formula & space group & system & theory & remark & highest-frequency Γ mode without LO–TO splitting [1/cm] \\
\hline
GaN3Sc2 & P-3m1, No. 164 & -2.25% (0001) biaxial strain, out-of-plane dimension fixed & DFT-PBE & without LO-TO splitting & 668 \\
indium monobismuthide & Fm-3m, No. 225 & - & RPBE & without LO-TO splitting & 79 \\
NbS4W & P-6m2, No. 187 & - & vdW-DF2 & without LO-TO splitting & 382 \\
PbO & Pmn21 & -0.8% biaxial strain in the (010) plane & rev-vdW-DF2 & without LO-TO splitting & 408 \\